Relaxed structures from a DFT study of S on O's site next to interstitial O in Ga2O3 (C2/m); at a 3-fold site of O

They can include metastable forms, forms that only their symmetry keeps from distorting, and reference structures, such as a clean host or a free molecule. Many lattices were held, and may come from another functional. Learned potentials proposed many of the starting structures, and made any amorphous part.

A supercell with the defect (32 Ga, 48 O and 1 S atoms), relaxed in r2SCAN:
81
Lattice="-7.5171 -1.5199 5.6388 -6.1283 7.5996 -0.0022 -4.7395 -7.5996 -5.6432" pbc="T T T"
O -8.813 -3.06 -5.289
Ga -6.943 -6.097 -4.596
Ga -6.928 -3.092 -4.592
O -5.083 -6.087 -4.306
O -11.14 -1.51 -4.29
Ga -3.992 -4.598 -3.973
Ga -10.167 -3.042 -4.006
Ga -10.122 0.024 -3.97
O -7.317 -7.621 -3.464
O -7.305 -1.56 -3.469
O -8.915 1.515 -3.53
O -7.326 -4.578 -3.443
O -9.627 -6.088 -2.221
O -9.711 -3.04 -2.223
O -3.528 -1.517 -2.202
O -9.888 -0.092 -2.112
O -9.89 3.135 -2.115
Ga -6.772 -4.518 -1.707
Ga -12.947 -3.074 -1.709
Ga -6.885 -1.483 -1.685
Ga -12.945 -0.014 -1.714
O -11.945 -4.573 -1.423
O -5.873 -2.969 -1.352
O -12.024 -1.553 -1.326
O -5.78 -0.042 -1.306
O -12.013 1.523 -1.339
O -5.781 3.106 -1.32
Ga -6.664 1.533 -1.182
Ga -10.026 -7.615 -1.073
Ga -10.049 -4.551 -1.096
Ga -3.87 -0.01 -1.055
Ga -3.965 -2.993 -0.994
Ga -10.112 -1.557 -0.998
Ga -10.106 1.523 -1.05
O -8.128 -4.471 -0.414
O -14.269 -3.129 -0.406
O -14.283 -0.013 -0.405
O -2.022 -0.006 -0.366
O -8.163 4.547 -0.357
O -8.183 -1.475 -0.343
O -8.226 1.53 -0.256
O -10.204 -5.978 0.248
O -16.337 -1.629 0.247
O -10.219 -3.023 0.349
O -4.098 1.515 0.347
O -4.073 -1.513 0.358
O -10.246 0.016 0.4
O -10.243 3.052 0.396
Ga -14.396 1.69 0.846
Ga -14.381 -1.688 0.855
Ga -8.329 -2.973 1.035
Ga -8.297 6.076 1.023
Ga -8.389 0.017 1.104
Ga -8.38 3.044 1.09
O -12.531 -4.585 1.353
O -6.431 -3.014 1.38
O -12.537 -1.543 1.398
O -6.441 0.035 1.363
O -12.558 1.534 1.393
O -6.433 3.021 1.358
Ga -5.429 -1.491 1.637
Ga -11.535 -3.074 1.676
Ga -11.566 0.003 1.679
Ga -5.397 1.526 1.69
Ga -11.568 3.062 1.678
O -8.705 -4.509 2.156
O -8.714 -1.499 2.228
O -8.698 4.575 2.185
S -14.898 0.003 2.321
O -8.728 1.529 2.26
O -11.098 0.01 3.447
O -11.057 3.044 3.43
O -11.061 6.071 3.393
Ga -14.394 3.035 3.934
Ga -8.193 -1.527 3.988
Ga -8.195 1.502 4.008
O -13.366 4.532 4.221
O -7.187 -0.012 4.251
Ga -11.394 1.542 4.602
Ga -11.47 4.543 4.557
O -9.541 1.503 5.288

A supercell with the defect (32 Ga, 48 O and 1 S atoms), relaxed in HSE06:
81
Lattice="-7.5171 -1.5199 5.6388 -6.1283 7.5996 -0.0022 -4.7395 -7.5996 -5.6432" pbc="T T T"
O -8.81 -3.063 -5.279
Ga -6.938 -6.099 -4.594
Ga -6.923 -3.096 -4.588
O -5.078 -6.087 -4.311
O -11.131 -1.51 -4.294
Ga -3.994 -4.603 -3.97
Ga -10.169 -3.041 -4.007
Ga -10.126 0.027 -3.97
O -7.29 -7.623 -3.462
O -7.279 -1.563 -3.466
O -8.912 1.514 -3.515
O -7.3 -4.58 -3.44
O -9.654 -6.087 -2.225
O -9.735 -3.045 -2.223
O -3.557 -1.514 -2.206
O -9.91 -0.092 -2.11
O -9.912 3.131 -2.111
Ga -6.766 -4.521 -1.704
Ga -12.941 -3.072 -1.707
Ga -6.876 -1.486 -1.682
Ga -12.939 -0.015 -1.711
O -11.954 -4.572 -1.414
O -5.878 -2.973 -1.346
O -12.028 -1.553 -1.324
O -5.79 -0.037 -1.302
O -12.018 1.521 -1.335
O -5.791 3.1 -1.313
Ga -6.671 1.532 -1.192
Ga -10.026 -7.616 -1.08
Ga -10.057 -4.555 -1.095
Ga -3.876 -0.009 -1.058
Ga -3.966 -2.993 -0.998
Ga -10.112 -1.558 -1.003
Ga -10.11 1.521 -1.049
O -8.13 -4.475 -0.422
O -14.268 -3.126 -0.414
O -8.184 -1.477 -0.353
O -14.286 -0.014 -0.419
O -2.026 -0.006 -0.377
O -8.165 4.55 -0.368
O -8.223 1.531 -0.262
O -10.2 -5.975 0.257
O -16.334 -1.632 0.254
O -10.216 -3.017 0.358
O -4.072 -1.517 0.363
O -10.242 0.019 0.413
O -4.094 1.513 0.357
O -10.238 3.051 0.41
Ga -14.377 -1.696 0.848
Ga -14.393 1.7 0.843
Ga -8.326 -2.968 1.039
Ga -8.291 6.075 1.022
Ga -8.386 0.02 1.107
Ga -8.377 3.043 1.093
O -12.522 -4.587 1.352
O -6.426 -3.015 1.375
O -12.535 -1.539 1.392
O -6.434 0.033 1.359
O -12.556 1.535 1.389
O -6.427 3.022 1.356
Ga -5.433 -1.493 1.632
Ga -11.542 -3.072 1.67
Ga -11.57 0.005 1.676
Ga -5.403 1.526 1.686
Ga -11.572 3.062 1.676
O -8.68 -4.504 2.161
O -8.689 -1.495 2.23
O -8.67 4.574 2.186
S -14.898 0.003 2.305
O -8.702 1.529 2.264
O -11.123 0.012 3.445
O -11.086 3.046 3.432
O -11.085 6.07 3.389
Ga -14.384 3.036 3.938
Ga -8.189 -1.524 3.99
Ga -8.19 1.503 4.013
O -13.372 4.536 4.226
O -7.191 -0.011 4.259
Ga -11.399 1.542 4.603
Ga -11.476 4.546 4.558
O -9.544 1.504 5.28

A supercell with the defect (32 Ga, 48 O and 1 S atoms), relaxed in PBEsol:
81
Lattice="-7.5171 -1.5199 5.6388 -6.1283 7.5996 -0.0022 -4.7395 -7.5996 -5.6432" pbc="T T T"
O -8.812 -3.059 -5.289
Ga -6.94 -6.097 -4.593
Ga -6.927 -3.091 -4.586
O -5.079 -6.086 -4.307
O -11.137 -1.513 -4.29
Ga -3.994 -4.596 -3.973
Ga -10.166 -3.044 -4.006
Ga -10.125 0.022 -3.972
O -7.32 -7.622 -3.465
O -7.313 -1.557 -3.468
O -8.914 1.515 -3.524
O -7.331 -4.578 -3.441
O -9.62 -6.089 -2.224
O -9.708 -3.041 -2.223
O -3.52 -1.517 -2.202
O -9.89 -0.094 -2.112
O -9.894 3.135 -2.113
Ga -6.768 -4.519 -1.709
Ga -12.947 -3.073 -1.71
Ga -6.887 -1.481 -1.687
Ga -12.944 -0.013 -1.717
O -11.949 -4.573 -1.424
O -5.877 -2.967 -1.353
O -12.029 -1.553 -1.323
O -5.78 -0.041 -1.309
O -12.016 1.522 -1.335
O -5.781 3.105 -1.323
Ga -6.662 1.533 -1.174
Ga -10.027 -7.615 -1.076
Ga -10.052 -4.554 -1.1
Ga -3.869 -0.009 -1.059
Ga -10.106 1.522 -1.055
Ga -3.968 -2.992 -0.995
Ga -10.114 -1.558 -0.999
O -8.127 -4.471 -0.415
O -14.268 -3.129 -0.405
O -14.282 -0.012 -0.405
O -2.021 -0.006 -0.365
O -8.163 4.546 -0.357
O -8.184 -1.474 -0.342
O -8.226 1.53 -0.253
O -10.207 -5.981 0.245
O -16.339 -1.627 0.244
O -10.219 -3.024 0.348
O -4.097 1.514 0.346
O -4.074 -1.514 0.357
O -10.247 0.017 0.4
O -10.243 3.051 0.396
Ga -14.394 1.691 0.845
Ga -14.377 -1.687 0.854
Ga -8.328 -2.973 1.038
Ga -8.294 6.074 1.024
Ga -8.391 0.018 1.109
Ga -8.381 3.043 1.094
O -12.528 -4.581 1.353
O -6.429 -3.015 1.381
O -12.534 -1.541 1.404
O -6.44 0.033 1.36
O -12.557 1.536 1.4
O -6.431 3.02 1.356
Ga -5.43 -1.492 1.637
Ga -11.534 -3.071 1.678
Ga -11.565 0.005 1.681
Ga -5.398 1.524 1.689
Ga -11.566 3.062 1.68
O -8.714 -4.51 2.156
O -8.722 -1.5 2.228
O -8.704 4.575 2.186
S -14.889 0.004 2.32
O -8.735 1.529 2.262
O -11.088 0.012 3.447
O -11.049 3.047 3.432
O -11.056 6.071 3.392
Ga -14.395 3.033 3.932
Ga -8.193 -1.528 3.986
Ga -8.195 1.502 4.008
O -7.19 -0.013 4.248
O -13.369 4.53 4.219
Ga -11.392 1.543 4.6
Ga -11.473 4.545 4.554
O -9.54 1.504 5.291

A supercell with the defect (32 Ga, 48 O and 1 S atoms), relaxed in RPBE:
81
Lattice="-7.5171 -1.5199 5.6388 -6.1283 7.5996 -0.0022 -4.7395 -7.5996 -5.6432" pbc="T T T"
O -8.822 -3.056 -5.303
Ga -6.948 -6.095 -4.586
Ga -6.942 -3.084 -4.577
O -5.085 -6.087 -4.295
O -11.149 -1.518 -4.281
Ga -3.994 -4.589 -3.977
Ga -10.162 -3.047 -4.005
Ga -10.121 0.013 -3.974
O -7.369 -7.62 -3.46
O -7.375 -1.548 -3.465
O -8.902 1.516 -3.52
O -7.381 -4.576 -3.436
O -9.567 -6.092 -2.223
O -9.661 -3.041 -2.231
O -3.465 -1.521 -2.203
O -9.856 -0.106 -2.119
O -9.864 3.148 -2.122
Ga -6.771 -4.515 -1.713
Ga -12.957 -3.076 -1.712
Ga -6.907 -1.472 -1.693
Ga -12.952 -0.012 -1.72
O -11.938 -4.575 -1.449
O -5.876 -2.957 -1.369
O -12.028 -1.553 -1.332
O -5.767 -0.046 -1.329
O -12.01 1.523 -1.346
O -5.766 3.113 -1.347
Ga -10.021 -7.616 -1.072
Ga -10.038 -4.552 -1.108
Ga -3.855 -0.009 -1.069
Ga -10.095 1.522 -1.074
Ga -6.636 1.536 -1.141
Ga -3.968 -2.988 -0.994
Ga -10.114 -1.561 -1
O -8.116 -4.469 -0.403
O -14.261 -3.129 -0.391
O -14.27 -0.011 -0.384
O -2.009 -0.005 -0.352
O -8.179 -1.471 -0.327
O -8.224 1.529 -0.255
O -8.155 4.54 -0.342
O -10.218 -5.985 0.234
O -16.35 -1.623 0.235
O -10.231 -3.033 0.336
O -4.112 1.516 0.331
O -4.084 -1.509 0.351
O -10.261 0.016 0.385
O -10.256 3.052 0.38
Ga -14.38 -1.677 0.867
Ga -14.398 1.681 0.855
Ga -8.337 -2.978 1.045
Ga -8.305 6.073 1.033
Ga -8.406 0.015 1.114
Ga -8.393 3.043 1.099
O -12.541 -4.576 1.359
O -6.437 -3.013 1.396
O -12.534 -1.547 1.42
O -6.449 0.038 1.365
O -12.56 1.54 1.413
O -6.437 3.014 1.356
Ga -5.429 -1.487 1.643
Ga -11.524 -3.076 1.687
Ga -11.563 0.006 1.683
Ga -5.387 1.523 1.702
Ga -11.56 3.065 1.683
O -8.772 -4.518 2.158
O -8.771 -1.505 2.234
O -8.754 4.575 2.192
S -14.876 0.005 2.348
O -8.782 1.528 2.265
O -11.037 0.012 3.439
O -10.993 3.05 3.423
O -11.01 6.073 3.389
Ga -14.413 3.028 3.925
Ga -8.198 -1.533 3.982
Ga -8.199 1.5 4.002
O -7.183 -0.015 4.228
O -13.364 4.523 4.201
Ga -11.464 4.543 4.545
Ga -11.377 1.545 4.587
O -9.528 1.504 5.303
